Computed values

When the CHC(O)CC(CH)O* fragmentation step giving CHC(O)CCO* + CH* on an Ir(100) slab is calculated with RPBE//rev-vdW-DF2 (remark: not checked against measurements), the reaction energy for separately adsorbed reactants and products is -0.16 eV.
We ran ωB97X-D3(BJ) on the gas-phase reaction NiCl2 + HBr → NiBrCl + HCl and found that its change in entropy from reactants to products at 298 K and 1 bar is 4.2 J/(mol K) and its zero-point vibrational energy contribution to the heat of reaction is 1.0 kJ mol⁻¹.
We ran r2SCAN on Al on Ga's site near the interface of amorphous Al2O3 on amorphous InGaZnO4 (2.2 Å into the amorphous InGaZnO4 from interface 1, at a site bonded to 5 O) (remark: one site in one model; a metastable level in HSE06; includes a wider rearrangement of the stack; involves a charge at which the stack's own anions bond to each other; the same calculation in HSE06 missed its lab check) and found that its +2/+1 CTL referenced to the VBM of amorphous InGaZnO4 is 0.86 eV.
We ran PBEsol ΔSCF on r²SCAN+rVV10 geometries on a Si atom (in C3H9Si; bonded to 3 C, and to F of the surface) of reacted SiMe3Cl (split into C3H9Si (on F) and Cl (on Al)) on AlN(0001) with 75% F coverage relative to the top-layer Al sites (at a coverage of 1.00/nm²) (remark: not checked against measurements; the slab has an unscreened polarization field; other products may be lower) and found that its Si 2p3/2 BE shift referenced to Si attached to 3 C and one Cl in chlorotrimethylsilane vapor is 0.23 eV.